Computed values

## Ni5IrZn2 (space group P-1, #2)
r2SCAN results
site moments (Ir): 0.34 μB